optB88-vdW//rev-vdW-DF2 run on reaction H₂O* → OH* + H* on Ru(10-15) precovered with 1.2 DMBD per nm², 1.69 nm² cell, dmbd: 2,3-dimethylbutadiene (remark: the same calculation in rev-vdW-DF2 missed its lab check on clean surfaces' barriers; the clean surface's cell may differ in width) finished: TS energy shift, covered minus clean surface, gas-referenced = 0.00 eV
RPBE//rev-vdW-DF2 run on reaction Cu(hfac)(vtms)* → Cu(hfac)* + vtms* on Al-terminated θ-CuAl2(001) precovered with 13.7 H per nm², 1.83 nm² cell, hfac: hexafluoroacetylacetonate, vtms: vinyltrimethylsilane, SiC5H12 (remark: the barrier may be far too high, as the path may not begin at the reactant's lowest pose; the saddle has no imaginary mode on a rigid slab; the surface itself rearranges; the layer rearranges into a higher form than its reference, and a lower one may exist; may include a further rebuilding of the surface; it binds differently on the clean surface; the clean surface's value is doubtful; further bonds break past the saddle) finished: TS energy shift, covered minus clean surface, gas-referenced = 2.10 eV
optB88-vdW//rev-vdW-DF2 run on cleavage reaction N₂H₄(a) → 2 NH₂(a) on the CO-covered Mo(321) facet (9.0 CO per square nanometre), 1.11 nm² surface supercell (remark: the same calculation in rev-vdW-DF2 missed its lab check on clean surfaces' barriers; the layer has a lower arrangement that the search missed; counts from the reactant's rearranged layer; the search may have missed a lower arrangement of the layer) finished: TS energy shift, covered minus clean surface, gas-referenced = -0.24 eV
r2SCAN+rVV10//rev-vdW-DF2 run on reaction Ni(dmap)2* → Ni(dmap)* + dmap* on Al/Ni-terminated NiAl(110) precovered with 4.9 C2H5 per nm², 1.64 nm² cell, dmap: 1-dimethylamino-2-propoxide (remark: the same calculation in rev-vdW-DF2 missed its lab check on clean surfaces' barriers; the layer rearranges into a higher form than its reference, and a lower one may exist; the clean surface was searched harder than the layer; the saddle is mainly another motion than the bond's breaking; it binds differently on the clean surface; DFT didn't follow the whole path; the clean surface's value is doubtful) finished: TS energy shift, covered minus clean surface, gas-referenced = 1.25 eV
optB88-vdW//rev-vdW-DF2 run on surface SiH₃CH₃ splitting into CH₃ and SiH₃, all adsorbed, on Co/Si-terminated CoSi(100) precovered with 8.5 Cl per nm², 1.17 nm² surface supercell (remark: the same calculation in rev-vdW-DF2 missed its lab check on clean surfaces' barriers; the saddle has no imaginary mode on a rigid slab; the layer rearranges into a higher form than its reference, and a lower one may exist; it binds differently on the clean surface; the clean surface's value is doubtful) finished: TS energy shift, covered minus clean surface, gas-referenced = 3.17 eV
rev-vdW-DF2 run on the reaction Ir(Me-amd)(CO)2* + O* → Ir(CH3NC(CH3)NCH2)(CO)2* + OH* on Ir(111) precovered with 7.4 O per nm², 1.61 nm² cell, Me-amd: N,N'-dimethylacetamidinate (remark: this method missed its lab check on clean surfaces' barriers; the clean surface's cell may differ in width) finished: TS energy shift, covered minus clean surface, gas-referenced = 1.53 eV
r2SCAN+rVV10//rev-vdW-DF2 run on reaction Rh(acac)(cod)* → Rh(cod)* + acac* on Rh(111) precovered with 5.7 CO per nm², 1.57 nm² cell, acac: acetylacetonate, cod: 1,5-cyclooctadiene (remark: the same calculation in rev-vdW-DF2 missed its lab check on clean surfaces' barriers; DFT didn't follow the whole path; the slab's lower magnetic state isn't used; the clean surface's value is doubtful) finished: TS energy shift, covered minus clean surface, gas-referenced = -0.26 eV
r2SCAN+rVV10//rev-vdW-DF2 run on the reaction SiH4* + F* → SiH3* + HF* on Ru/Si-terminated CsCl-type RuSi(110) precovered with 12.3 F per nm², 0.97 nm² cell (remark: the same calculation in rev-vdW-DF2 missed its lab check on clean surfaces' barriers; the layer has a lower arrangement that the search missed; the surface itself rearranges; the layer rearranges into a lower form than its reference; may include a further rebuilding of the surface; it binds differently on the clean surface) finished: TS energy shift, covered minus clean surface, gas-referenced = 1.66 eV
rev-vdW-DF2 run on elementary step SiH₃Cl* → SiH₃* + Cl* on the Si termination of TaSi₂(10-12) at 6.5 nm⁻² I precoverage, 1.53 nm² surface supercell (remark: this method missed its lab check on clean surfaces' barriers; the barrier may be far too high, as the path may not begin at the reactant's lowest pose; the surface itself rearranges; the search may have missed a lower arrangement of the layer; it binds differently on the clean surface) finished: TS energy shift, covered minus clean surface, gas-referenced = 2.19 eV
RPBE//rev-vdW-DF2 run on elementary step Si₃H₈* → SiH₃SiHSiH₃* + H* on the Si termination of Mo₃Si(110) at 8.9 nm⁻² Cl precoverage, 1.35 nm² surface supercell (remark: the saddle has no imaginary mode on a rigid slab; the layer rearranges into a higher form than its reference, and a lower one may exist; the barrier may be too low, as DFT didn't follow the whole path; the saddle is mainly another motion than the bond's breaking; it binds differently on the clean surface) finished: TS energy shift, covered minus clean surface, gas-referenced = 4.34 eV
rev-vdW-DF2 run on the reaction WOCl4* + H* → WOCl3* + HCl* on Si-terminated tetragonal WSi2(112) precovered with 7.2 H per nm², 1.24 nm² cell (remark: this method missed its lab check on clean surfaces' barriers; the barrier may be too high, as the path starts above the reactants' lowest state; the layer rearranges into a higher form than its reference, and a lower one may exist; the clean surface's value is doubtful; the barrier may be too low, as DFT didn't follow the whole path; the clean surface was searched harder than the layer; DFT didn't follow the whole path; further bonds break past the saddle) finished: TS energy shift, covered minus clean surface, gas-referenced = 0.95 eV
RPBE//rev-vdW-DF2 run on the reaction SiH2Cl2* → SiH2Cl* + Cl* on Si-terminated IrSi(011) (axes b < a < c) precovered with 4.4 PF3 per nm², 1.57 nm² cell (remark: the clean surface's value is doubtful; it binds differently on the clean surface) finished: TS energy shift, covered minus clean surface, gas-referenced = 1.94 eV